Simulation summary

hexagonal La3CoTe [P6_3/m] by r2SCAN+rVV10 → plasma frequency 2.04 eV, rms Fermi velocity 2.90 ×10⁵ m/s, resistivity times mean free path 37.2 ×10⁻¹⁶ Ω m², lowest plasma frequency 1.76 eV, highest plasma frequency 2.50 eV, resistivity times mean free path along best axis 23.3 ×10⁻¹⁶ Ω m²